DFT results

## Ti$_2$Sn (P6$_3$/mmc), substitutional Nb on the Ti site (14-fold site), 1 in 24
vdW-DF2 results
density of states within about 0.4 eV of the Fermi level: 0.957 states/eV per atom

## Ti$_3$AlC (Pm-3m), substitutional Ta on the Ti site, 1 in 24
DFT-PBEsol results
density of states within about 0.4 eV of the Fermi level: 0.677 states/eV per atom

## ZrCr$_6$Ge$_6$ (P6/mmm)
DFT-PBEsol results
density of states within about 0.4 eV of the Fermi level: 0.841 states/eV per atom

## La$_3$Rh$_2$Pt$_7$ (C2/m), neutral Xe interstitial, 36-atom cell
DFT-PBEsol results
density of states within about 0.4 eV of the Fermi level: 0.738 states/eV per atom

## ScPt$_5$Sb (P4/mmm)
DFT-r2SCAN results
remark: doubtful: the average over energy may be far from the value at the Fermi level itself, and can even change the other way
density of states within about 0.4 eV of the Fermi level: 0.231 states/eV per atom

## Ti5In3 (P63/mcm), Cd substituting for In, 1 in 12
DFT-PBEsol results
density of states within about 0.4 eV of the Fermi level: 1.237 states/eV per atom

## Co$_5$Al$_6$ (C2/m), substitutional Ga on the Al site (12-fold site), 1 in 18
DFT-PBEsol results
density of states within about 0.4 eV of the Fermi level: 0.462 states/eV per atom

## Zr2Ti6Si7Ge (Cm), neutral Si vacancy (site 1 of 5), 32-atom cell
DFT (LDA) results
density of states within about 0.4 eV of the Fermi level: 0.540 states/eV per atom

## Fe3Co7Pd2 (Pmmm)
DFT-r2SCAN results
density of states within about 0.4 eV of the Fermi level: 0.725 states/eV per atom
spin polarisation near the Fermi level: -63.87 %
largest spin moment on one atom: 3.068 μB

## WMoRh$_2$ (Pmm2), neutral Mo vacancy, 32-atom cell
r2SCAN+SOC results
density of states within about 0.4 eV of the Fermi level: 0.803 states/eV per atom

## NbW$_3$ (P4$_2$/mmc), neutral Nb vacancy, 32-atom cell
DFT-PBEsol results
density of states within about 0.4 eV of the Fermi level: 0.674 states/eV per atom

## Sr$_2$ZnIn$_2$ (C2/m), substitutional Mg on the Zn site, 1 in 6
DFT-HSE06 results
density of states within about 0.4 eV of the Fermi level: 0.566 states/eV per atom

## Sr4In3AuN4 (I4mm, tetragonal)
DFT-HSE06 results
density of states within about 0.4 eV of the Fermi level: 0.192 states/eV per atom

## Hf3VS8 (P2/m), Nb substituting for Hf (site 1 of 3), 1 in 6
HSE06+D3(BJ) results
density of states within about 0.4 eV of the Fermi level: 0.179 states/eV per atom
spin polarisation near the Fermi level: 64.88 %
net spin moment of the cell: 2.928 μB
largest spin moment on one atom: 1.235 μB

## Ag$_4$In (I4/m), substitutional Li on the Ag site, 3.12% Li
DFT-HSE06 results
remark: doubtful
density of states within about 0.4 eV of the Fermi level: 0.228 states/eV per atom

## Mg$_2$Rh$_2$Si (P4/mbm), neutral Rh vacancy, 40-atom cell
DFT-PBEsol results
density of states within about 0.4 eV of the Fermi level: 0.392 states/eV per atom

## Ca$_6$YSe$_8$ (I4/mmm), substitutional Cd on the Ca site, 1 in 12
rev-vdW-DF2 results
density of states within about 0.4 eV of the Fermi level: 0.407 states/eV per atom

## Ti$_2$PtPdGa$_2$ (P-6m2)
AM05 results
density of states within about 0.4 eV of the Fermi level: 0.702 states/eV per atom

## MgLaCoAl$_2$ (P4/mmm), neutral Al-on-La antisite defect, 30-atom cell
DFT-HSE06 results
density of states within about 0.4 eV of the Fermi level: 0.400 states/eV per atom

## MgTiZn6 (P4/mmm), neutral Mg vacancy, 32-atom cell
DFT-PBEsol results
density of states within about 0.4 eV of the Fermi level: 0.589 states/eV per atom

## kotulskite (PdTe) (P6$_3$/mmc)
rSCAN results
density of states within about 0.4 eV of the Fermi level: 0.506 states/eV per atom

## V$_6$MnIn (Pm-3), neutral vanadium-on-Mn antisite defect, 32-atom cell
DFT-r2SCAN results
density of states within about 0.4 eV of the Fermi level: 0.997 states/eV per atom

## SnGe$_3$ (R-3m)
BEEF-vdW results
density of states within about 0.4 eV of the Fermi level: 0.072 states/eV per atom

## SrIr$_2$In$_2$ (I4/mmm), substitutional Al on the In site, 1 in 10
DFT-PBEsol results
density of states within about 0.4 eV of the Fermi level: 0.528 states/eV per atom

## TiNi$_7$ (Fm-3m)
DFT-HSE06 results
density of states within about 0.4 eV of the Fermi level: 0.436 states/eV per atom
spin polarisation near the Fermi level: -36.85 %
largest spin moment on one atom: 1.283 μB

## ZrS (P4/nmm)
r2SCAN+D3(BJ) results
density of states within about 0.4 eV of the Fermi level: 0.566 states/eV per atom

## TcF2Cl2 (Cmmm), neutral Tc vacancy, 30-atom cell
rVV10 results
density of states within about 0.4 eV of the Fermi level: 0.787 states/eV per atom

## MnNi6Sb (P-6m2)
DFT-PBEsol results
remark: not the ground state
density of states within about 0.4 eV of the Fermi level: 1.109 states/eV per atom
spin polarisation near the Fermi level: 6.92 %
largest spin moment on one atom: 3.367 μB

## NbPt7 (C2/m)
r2SCAN+SOC results
density of states within about 0.4 eV of the Fermi level: 0.779 states/eV per atom

## Au$_4$Cu$_3$In (C2/m)
TM results
density of states within about 0.4 eV of the Fermi level: 0.306 states/eV per atom

## Ca$_5$Ir$_3$O$_{12}$ (P-62m), substitutional Hf on the Ir site, 1 in 6
DFT-r2SCAN results
density of states within about 0.4 eV of the Fermi level: 0.535 states/eV per atom

## Ba2RhIr3Sn4 (P-4m2)
r2SCAN+SOC results
density of states within about 0.4 eV of the Fermi level: 0.600 states/eV per atom